First-principles data

We ran PBEsol on MgScPtAu intermetallic (F4̄3m, no. 216) and found that its Debye temperature derived from elastic moduli is 245.0 K. When Bi₂O₈SbV (I4̄, no. 82) is calculated with PET-OMat-S+D3(BJ) (machine-learned potential), the Debye temperature derived from elastic moduli is 262.1 K. We ran PBEsol on MgScCo₄ intermetallic (F4̄3m, no. 216) and found that its Debye temperature derived from elastic moduli is 412.1 K. When HfZr₂TiN₄ (hafnium zirconium titanium nitride) (Pmmm, no. 47) is calculated with PBEsol, the Debye temperature derived from elastic moduli is 651.5 K. We ran vdW-DF3-opt1 on CrAl₂Ga₂ intermetallic (Fmmm, no. 69) and found that its Debye temperature derived from elastic moduli is 493.4 K. When P₄SiSnZn₂ (I4̄, no. 82) is calculated with PBEsol, the Debye temperature derived from elastic moduli is 408.4 K. We ran HSE12s on CrAlF6 (R-3) and found that its Debye temperature derived from elastic moduli is 560.0 K. When BeHgMg₂S₆Zn₂ (C2, no. 5) is calculated with PET-OMAD-S (machine-learned potential), the Debye temperature derived from elastic moduli is 315.5 K. When GaAuO₃ (gallium gold oxide) (Cmmm, no. 65) is calculated with MACE-MPA-0 (machine-learned potential), the Debye temperature derived from elastic moduli is 362.1 K. When Rh2ZnMg (P4/mmm) is calculated with HSE06, the Debye temperature derived from elastic moduli is 404.9 K. We ran PBEsol on BGaP₂ (P3m1, no. 156) and found that its Debye temperature derived from elastic moduli is 610.9 K. We ran PET-OMAD-S (machine-learned potential) on CdIn₂Se₂Te₂ (C2, no. 5) and found that its Debye temperature derived from elastic moduli is 168.9 K. We ran HSE06 on MoInO₄ (molybdenum indium oxide) (Cmmm, no. 65) and found that its Debye temperature derived from elastic moduli is 552.9 K. When H₂Rb₂Te (C2/c, no. 15) is calculated with PBEsol, the Debye temperature derived from elastic moduli is 122.0 K. When Ba₂S₂Se₂Si (P2₁/m, no. 11) is calculated with PBEsol, the Debye temperature derived from elastic moduli is 218.2 K. We ran PBEsol on YPt2Ag (I4/mmm) and found that its Debye temperature derived from elastic moduli is 269.5 K. When InTlAl₃Sb₅ (indium thallium aluminum antimonide) (Imm2, no. 44) is calculated with PBEsol, the Debye temperature derived from elastic moduli is 224.1 K. When K2TlAsBr6 (R3) is calculated with PBEsol, the Debye temperature derived from elastic moduli is 122.3 K. When CsLi2Bi (Pmmn) is calculated with HSE06, the Debye temperature derived from elastic moduli is 149.6 K. We ran PBEsol on TaNi intermetallic (P4/mmm, no. 123) and found that its Debye temperature derived from elastic moduli is 285.7 K. We ran MACE-MPA-0 (machine-learned potential) on GaHfInMgO₆ (R3, no. 146) and found that its Debye temperature derived from elastic moduli is 468.4 K. We ran MACE-MPA-0 (machine-learned potential) on MgCd₃Ge₈ (magnesium cadmium germanide) (R3̄m, no. 166) and found that its Debye temperature derived from elastic moduli is 155.9 K. When SrNiCu2 (R3m) is calculated with PBEsol, the Debye temperature derived from elastic moduli is 283.2 K. We ran PBEsol on Mg2CuGaSe4 (I-42m) and found that its Debye temperature derived from elastic moduli is 248.2 K.